Simulation summary

1. CuSe (P-6m2, #187): DFT-r2SCAN theoretical band gap 0.00 eV
2. AlSbO₄ (Cmmm, #65): DFT-HSE06 theoretical band gap 3.95 eV
3. AcTaO4 (Cmc21), temperature: 300: Boltzmann equation in PET-MAD, on a structure that the potential relaxed and DFT didn't share of the lattice thermal conductivity that is tunnelling between modes at 300 K by the Boltzmann equation in a learned potential 18 %, share of the heat-carrying phonons' scattering that is by four-phonon collisions at 300 K by the Boltzmann equation in a learned potential 9 %, free path beyond which half of the heat is carried at 300 K by the Boltzmann equation in a learned potential 4.7 nm
4. TiMoTc₂ (Fm-3m, #225): linear response in PBEsol electron-phonon coupling λ 0.22
5. Zr₃Ga₂ (P4/mbm, #127): DFT-r2SCAN theoretical band gap 0.00 eV
6. RbCd5As (P4/nmm): the learned potential PET-MAD, at its own relaxed structure and not DFT's volume in a learned potential, at its own relaxed structure 24.85 Å³ per atom, formation energy in a learned potential, at its own relaxed structures -0.164 eV per atom, energy above rivals in a learned potential, at its own relaxed structures 81 meV per atom
7. BaC8 (P6/mmm): DFT-r2SCAN energy above competing phases 6 meV/atom, states at Fermi level 0.21 per eV per atom
8. zinc-blende AgI: an optimally tuned hybrid (PBE-based) tuned share of exact exchange at short range 34.9 %, spread of the Wannier function that it's tuned on 5.88 Å²
9. ScBeAlSi₂ (P3m1, #156): DFT-r2SCAN magnetic moment 0.00 μB per atom
10. sphalerite ZnSe: r2SCAN+rVV10, quasi-harmonic to first order mean linear thermal expansion at 300 K by r2SCAN 7.2 10⁻⁶/K, mean linear thermal expansion from 300 to 1000 K by r2SCAN 7.7 10⁻⁶/K, mean Grüneisen parameter at 300 K by r2SCAN 0.83, thermal pressure coefficient at 300 K by r2SCAN 1.45 MPa/K; vs lab value: linear thermal expansion coefficient 7.4 10⁻⁶/K (zinc blende), Grüneisen parameter 0.75 (high-temperature value, thermal expansion)
11. Ge₂Se₃ (P2₁, #4): r2SCAN+rVV10 magnetic moment 0.00 μB per atom
12. pyrite-type RuS₂ (Pa-3, #205): DFT-HSE06 theoretical band gap 1.73 eV; vs lab value: band gap 1.4 eV (laurite, approximate value)
13. K₂Pd₃O₄ (R-3m, #166): DFT-PBEsol density 4.83 g/cm³
14. MgNiZnSn (F-43m, #216): DFT-r2SCAN density 6.86 g/cm³, cohesive energy 2.73 eV/atom, states at Fermi level 0.368 per eV per atom
15. Mo₄TcSiB₂ (I4/mcm, #140): DFT-r2SCAN magnetic moment 0.00 μB per atom
16. CaRh6BeSi3 (P-6m2): DFT-r2SCAN density 8.09 g/cm³, energy above competing phases 116 meV/atom, cohesive energy 5.56 eV/atom, states at Fermi level 0.49 per eV per atom
17. CaY5Cu2Zn2 (P4/mmm): DFT-r2SCAN formation energy -0.21 eV per atom
18. RbNaPb2O3 (R32): DFT-r2SCAN density 6.27 g/cm³, energy above competing phases 12 meV/atom, cohesive energy 3.66 eV/atom
19. PbIBr (Pmn21): rev-vdW-DF2 volume 37.2 Å³ per atom
20. Cs₂CrSnCl₆ (I4/mmm, #139): DFT-HSE06 formation energy -1.63 eV per atom
21. LiZrRuH₆ (F-43m, #216): DFT-r2SCAN volume 7.9 Å³ per atom
22. Re₂Co (P6₃/mmc, #194): DFT-PBE theoretical band gap 0.00 eV
23. ZnBeSi₂O₆ (R-3, #148): DFT-r2SCAN electronic permittivity 2.51
24. NaSr₂Ca₂ (P6₃/mmc, #194): DFT-r2SCAN density 1.92 g/cm³, energy above competing phases 51 meV/atom, cohesive energy 1.72 eV/atom, states at Fermi level 1.25 per eV per atom